{"compound": "TiSTe", "system": "two-dimensional structure, +2% uniaxial strain along the shortest lattice vector", "method": "BLYP", "remark": "doubtful: the gap is so narrow that the bands may be crossed or inverted", "computed smallest direct gap [eV]": 0.366}